Task: estimate the DFT (PBEsol) result for the YVGe(100) surface [P4/nmm] (film 5.8 angstroms in thickness).
Answer: surface energy γ 1.79 J/m2

Task: estimate the hybrid DFT (HSE06) result for the Sb_Ge defect in BeHgGeSe4 [I-4] (site fraction 1/5) (remark: doubtful: a hybrid seldom loses a moment, so this one has probably kept a false state from its start).
Answer: calculated maximum bandgap in the neighbourhood of the Fermi energy 1.273 eV, calculated ε(lowest unoccupied) − ε(highest occupied) 0.000 eV, total spin magnetic moment of the cell 0.000 Bohr magnetons and max. atomic spin moment ms 0.000 Bohr magnetons

Task: estimate the BEEF-vdW result for LaCuAs [Cmcm].
Answer: near-Fermi-level density of states (DOS, window half-width ≈ 0.4 eV) 0.648 states/eV per atom

Task: estimate the HSE06+D3(BJ) result for a sheet of HfTiSSe3 [Pm] (1 layer) (remark: doubtful: this k-mesh is coarse for a metal).
Answer: ionization potential 5.88 eV

Q: What does PBEsol+U+SOC give for the PrRh2Si2(100) surface [I4/mmm] (film 4.0 angstroms in thickness)?
A: The workfunction is 4.12 eV.

Q: What does r²SCAN+rVV10 give for the NiV2Se4(010) surface [C2/m] (film 8.3 angstroms in thickness) (remark: doubtful: it includes the strain energy of another functional's geometry)?
A: The surface energy γ is 0.84 J/m2.

Q: What does DFT (PBEsol) give for Hf3Sc3Ru4Ga2 [I4/mmm]?
A: The bulk modulus K is 151 GPa.

Task: estimate the hybrid DFT (HSE06) result for the N_O defect in Cs2MoOBr5 [I4mm] (site fraction 1/4) (remark: doubtful).
Answer: calculated maximum bandgap in the neighbourhood of the Fermi energy 1.633 eV

Task: estimate the DFT (r2SCAN) result for the V_In^{0} defect in Ni6In2C [Fm-3m] (36-site supercell, all Δμ = 0 relative to the elemental phases).
Answer: formation energy E_f 2.03 eV

Q: What does DFT (r2SCAN) give for the PtAs(10-10) surface [P63/mmc] (film 13.4 angstroms in thickness)?
A: The surface energy γ is 0.62 J/m2.

Q: What does SOGGA11 give for CoNi6Sb [P4/mmm]?
A: The near-Fermi-level density of states (DOS, window half-width ≈ 0.4 eV) is 1.268 states/eV per atom, the spin polarization near the Fermi level is -50.26 % and the max. atomic spin moment ms is 1.782 Bohr magnetons.

Q: What does DFT (PBEsol) give for Hf3Se [I-4]?
A: The a-axis lattice constant is 10.85 Å, the lattice constant c is 5.282 Å, the density ρ is 13.13 g/cc, the average nearest-neighbor distance is 2.709 Å and the shortest interatomic distance is 2.695 Å.

Task: estimate the BEEF-vdW result for Au3Te6BrCl2 [P1].
Answer: AuTe2Cl–AuTe2Br mixing energy (Cm endmembers as reference) 1.005 meV per atom

Q: What does DFT (PBEsol) give for the (11-20) surface of MnFe4Co [P3m1] (6.1 Å film) (remark: doubtful)?
A: The average nearest-neighbor distance is 2.338 Å, the film thickness t from the outermost nuclear positions is 4.955 Å and the shortest interatomic distance is 2.297 Å.

Task: estimate the DFT (r2SCAN) result for the YScAgCu(110) surface [P4mm] (film 9.5 angstroms in thickness).
Answer: workfunction 3.35 eV

Task: estimate the DFT (PBEsol) result for the Ca_Sr defect in SrGeOSe2 [P212121] (site fraction 1/8).
Answer: substitution energy 0.28 eV

Task: estimate the DFT-LDA result for the P_S defect (site 2 of 3) in ordered WS1.5Se0.5 [P1] (site fraction 1/18) (remark: doubtful: it includes the strain energy of another functional's geometry).
Answer: substitution energy 2.03 eV

Q: What does mBEEF give for OsHBr6 [C2/m]?
A: The net spin moment is 0.38 μ_B/atom.

Task: estimate the PET-OMat-S (machine-learned potential) result for KCuS [Pnma].
Answer: bulk modulus K 17 GPa

Task: estimate the hybrid DFT (HSE06) result for the Y4BiTe3(100) surface [I4/mmm] (film 9.2 angstroms in thickness).
Answer: calculated Eg 0.00 eV

Q: What does hybrid DFT (HSE06) give for Ca substituting for Sc (site 1 of 3) in ScAlN2 [P4mm] (1 in 12) (remark: doubtful: it includes the strain energy of another functional's geometry)?
A: The substitution energy is 5.38 eV.

Task: estimate the optB86b-vdW+U+SOC result for MnSbO4 [P2/c].
Answer: net spin moment 0.66 μ_B/atom

Q: What does hybrid DFT (HSE06) give for the La_i^{0} defect in La3SnO2 [I4/mmm] (30-site supercell, all Δμ = 0 relative to the elemental phases) (remark: doubtful: it includes the strain energy of another functional's geometry)?
A: The formation energy E_f is 3.61 eV.

Task: estimate the DFT (PBEsol) result for Hf3Pt2Ag3 [P-62m].
Answer: formation energy per atom -0.54 eV per atom

Task: estimate the r²SCAN+rVV10 result for Nb2WTiO8 [Cmmm].
Answer: mean atomic volume 11.3 Å^3/atom

Task: estimate the HISS+SOC result for the SrScAgTe3(010) surface [P21/m] (film 8.5 angstroms in thickness).
Answer: ionization potential 5.50 eV

Q: What does DFT (r2SCAN) give for Sc2Co3Ga [P63/mmc] (remark: doubtful: the cells may be in different spin or electronic states, so their differences needn't come from the stated change)?
A: The formation energy per atom is -0.33 eV per atom.

Task: estimate the vdW-DF result for the Ag_Li defect (site 1 of 2) in wurtz-kesterite Li2ZnSnSe4 (site fraction 1/8) (remark: doubtful: it includes the strain energy of another functional's geometry).
Answer: substitution energy 2.28 eV

Task: estimate the DFT-LDA result for PdCu3 [I4/mmm].
Answer: near-Fermi-level density of states (DOS, window half-width ≈ 0.2 eV) 0.333 states/eV per atom and mean Fermi velocity ⟨vF⟩ 7.855 10⁵ m/s

Task: estimate the rVV10 result for La substituting for Hf (next to 6 Se) in Hf2SnSe4Te2 [P3m1] (1 in 8).
Answer: near-Fermi-level density of states (DOS, window half-width ≈ 0.4 eV) 0.301 states/eV per atom

Task: estimate the hybrid DFT (HSE06) result for the LuFe2Si2(100) surface [I4/mmm] (film 5.8 angstroms in thickness).
Answer: calculated Eg 0.00 eV

Task: estimate the DFT (r2SCAN) result for Te substituting for Sb in RbGaSbH [P3m1] (1 in 9) (remark: doubtful).
Answer: substitution energy 0.10 eV